At the r²SCAN level, Y2Ni4Sn3 [Cmce] shows an optical reflectivity R at 450 nm of 45 %, an optical reflectivity R at 550 nm of 46 %, an optical reflectivity R at 633 nm of 49 % and an optical reflectivity R at 650 nm of 50 %. According to r²SCAN, FeHf2Si2 [P4/mbm] has an optical reflectivity R at 450 nm of 44 %, an optical reflectivity R at 550 nm of 47 %, an optical reflectivity R at 633 nm of 49 % and an optical reflectivity R at 650 nm of 49 %. At the r²SCAN level, In2Pd5Y [I4/mmm] shows an optical reflectivity R at 450 nm of 54 %, an optical reflectivity R at 550 nm of 46 %, an optical reflectivity R at 633 nm of 53 % and an optical reflectivity R at 650 nm of 52 %. According to r²SCAN, AgGaSn3 [C2/m] has an optical reflectivity R at 450 nm of 72 %, an optical reflectivity R at 550 nm of 69 %, an optical reflectivity R at 633 nm of 70 % and an optical reflectivity R at 650 nm of 71 %. At the r²SCAN level, BaInZn [P6_3/mmc] shows an optical reflectivity R at 450 nm of 36 %, an optical reflectivity R at 550 nm of 43 %, an optical reflectivity R at 633 nm of 58 % and an optical reflectivity R at 650 nm of 60 %. According to r²SCAN, Co6Ge6Tb [P6/mmm] has an optical reflectivity R at 450 nm of 47 %, an optical reflectivity R at 550 nm of 47 %, an optical reflectivity R at 633 nm of 47 % and an optical reflectivity R at 650 nm of 46 %. According to r²SCAN, SrCa2PdPt6B2 [R-3m] has an optical reflectivity R at 450 nm of 50 %, an optical reflectivity R at 550 nm of 55 %, an optical reflectivity R at 633 nm of 62 % and an optical reflectivity R at 650 nm of 63 %. At the r²SCAN level, WMoNi2 [Pm] shows an optical reflectivity R at 450 nm of 58 %, an optical reflectivity R at 550 nm of 59 %, an optical reflectivity R at 633 nm of 58 % and an optical reflectivity R at 650 nm of 58 %. According to r²SCAN, D019 Co3Mo [P6_3/mmc] has an optical reflectivity R at 450 nm of 69 %, an optical reflectivity R at 550 nm of 66 %, an optical reflectivity R at 633 nm of 66 % and an optical reflectivity R at 650 nm of 66 %. At the r²SCAN level, N3OTi4 [Pm-3m] shows an optical reflectivity R at 450 nm of 57 %, an optical reflectivity R at 550 nm of 80 %, an optical reflectivity R at 633 nm of 87 % and an optical reflectivity R at 650 nm of 88 %. According to r²SCAN, SrRu2As2 [I4/mmm] has an optical reflectivity R at 450 nm of 44 %, an optical reflectivity R at 550 nm of 44 %, an optical reflectivity R at 633 nm of 42 % and an optical reflectivity R at 650 nm of 43 %. At the r²SCAN level, Cu2SnY2 [Immm] shows an optical reflectivity R at 450 nm of 43 %, an optical reflectivity R at 550 nm of 49 %, an optical reflectivity R at 633 nm of 59 % and an optical reflectivity R at 650 nm of 59 %. At the r²SCAN level, Ag2Ca2Sr [I4/mmm] shows an optical reflectivity R at 450 nm of 65 %, an optical reflectivity R at 550 nm of 72 %, an optical reflectivity R at 633 nm of 75 % and an optical reflectivity R at 650 nm of 76 %. At the r²SCAN level, Mn3RuTi4 [Pmmm] shows an optical reflectivity R at 450 nm of 50 %, an optical reflectivity R at 550 nm of 50 %, an optical reflectivity R at 633 nm of 51 % and an optical reflectivity R at 650 nm of 51 %. At the r²SCAN level, CaPtIn [Pnma] shows an optical reflectivity R at 450 nm of 49 %, an optical reflectivity R at 550 nm of 46 %, an optical reflectivity R at 633 nm of 53 % and an optical reflectivity R at 650 nm of 54 %. At the r²SCAN level, ordered Zr0.2Ti0.8Fe [P4/mmm] shows an optical reflectivity R at 450 nm of 48 %, an optical reflectivity R at 550 nm of 49 %, an optical reflectivity R at 633 nm of 50 % and an optical reflectivity R at 650 nm of 50 %. At the r²SCAN level, Al2Ir2Mn2TaV [P-4m2] shows an optical reflectivity R at 450 nm of 59 %, an optical reflectivity R at 550 nm of 58 %, an optical reflectivity R at 633 nm of 59 % and an optical reflectivity R at 650 nm of 59 %. According to r²SCAN, Co8Si [I4/mmm] has an optical reflectivity R at 450 nm of 60 %, an optical reflectivity R at 550 nm of 65 %, an optical reflectivity R at 633 nm of 66 % and an optical reflectivity R at 650 nm of 66 %. According to r²SCAN, Ca3Ga3In2 [Cmcm] has an optical reflectivity R at 450 nm of 60 %, an optical reflectivity R at 550 nm of 59 %, an optical reflectivity R at 633 nm of 59 % and an optical reflectivity R at 650 nm of 58 %. According to r²SCAN, Y4BSe2S [I-4m2] has an optical reflectivity R at 450 nm of 27 %, an optical reflectivity R at 550 nm of 28 %, an optical reflectivity R at 633 nm of 31 % and an optical reflectivity R at 650 nm of 32 %. According to r²SCAN, AlPd2Pt8 [Immm] has an optical reflectivity R at 450 nm of 65 %, an optical reflectivity R at 550 nm of 71 %, an optical reflectivity R at 633 nm of 73 % and an optical reflectivity R at 650 nm of 74 %. At the r²SCAN level, ytterbium hexaboride (YbB6) [Pm-3m] shows an optical reflectivity R at 450 nm of 31 %, an optical reflectivity R at 550 nm of 23 %, an optical reflectivity R at 633 nm of 20 % and an optical reflectivity R at 650 nm of 20 %. At the r²SCAN level, CuTi4Zr [P4/mmm] shows an optical reflectivity R at 450 nm of 49 %, an optical reflectivity R at 550 nm of 62 %, an optical reflectivity R at 633 nm of 62 % and an optical reflectivity R at 650 nm of 62 %. According to r²SCAN, AgTa3 [Cmmm] has an optical reflectivity R at 450 nm of 50 %, an optical reflectivity R at 550 nm of 58 %, an optical reflectivity R at 633 nm of 67 % and an optical reflectivity R at 650 nm of 68 %. At the r²SCAN level, PtSrZn6 [P4/mmm] shows an optical reflectivity R at 450 nm of 62 %, an optical reflectivity R at 550 nm of 76 %, an optical reflectivity R at 633 nm of 78 % and an optical reflectivity R at 650 nm of 78 %. According to r²SCAN, Al3AuHf2 [Fmmm] has an optical reflectivity R at 450 nm of 50 %, an optical reflectivity R at 550 nm of 50 %, an optical reflectivity R at 633 nm of 51 % and an optical reflectivity R at 650 nm of 51 %. According to r²SCAN, Se2Ti6Zn [P-62m] has an optical reflectivity R at 450 nm of 50 %, an optical reflectivity R at 550 nm of 54 %, an optical reflectivity R at 633 nm of 60 % and an optical reflectivity R at 650 nm of 61 %. According to r²SCAN, Au3Ga2Y [C2/m] has an optical reflectivity R at 450 nm of 57 %, an optical reflectivity R at 550 nm of 63 %, an optical reflectivity R at 633 nm of 66 % and an optical reflectivity R at 650 nm of 67 %. According to r²SCAN, Ba4Nb4O11 [P4/mmm] has an optical reflectivity R at 450 nm of 16 %, an optical reflectivity R at 550 nm of 29 %, an optical reflectivity R at 633 nm of 46 % and an optical reflectivity R at 650 nm of 51 %. According to r²SCAN, Ag5Au4Cu2 [P2/m] has an optical reflectivity R at 450 nm of 58 %, an optical reflectivity R at 550 nm of 67 %, an optical reflectivity R at 633 nm of 78 % and an optical reflectivity R at 650 nm of 80 %. At the r²SCAN level, Y5CSe4 [I4/mmm] shows an optical reflectivity R at 450 nm of 21 %, an optical reflectivity R at 550 nm of 27 %, an optical reflectivity R at 633 nm of 28 % and an optical reflectivity R at 650 nm of 30 %. At the r²SCAN level, ScZn5 [C2/m] shows an optical reflectivity R at 450 nm of 54 %, an optical reflectivity R at 550 nm of 55 %, an optical reflectivity R at 633 nm of 57 % and an optical reflectivity R at 650 nm of 58 %.